An O atom (neighbours In at 2.14 Å (which has 5 O), Zn at 2.16 Å (4 O), In at 2.23 Å (5 O), In at 2.28 Å (5 O); 2.33 Å from the defect) at interstitial H (charge 0; as H on metal; nearest metals Zn at 1.7 Å, In at 2.6 Å, In at 2.8 Å, In at 3.0 Å and Ga at 3.2 Å) in amorphous InGaZnO4 of low density (4.75 g/cm³) was studied in r2SCAN (remark: a learned potential made the glass; the structure isn't a minimum in HSE06; this form is never the stable one in HSE06), where its one-third of the trace of the ¹⁷O hyperfine tensor equals -28.4 MHz, its principal ¹⁷O HFCC (smallest in magnitude) equals -13.7 MHz, its principal value of A(¹⁷O) with the second-largest magnitude equals -14.0 MHz and its ¹⁷O hyperfine tensor eigenvalue of greatest magnitude equals -57.5 MHz.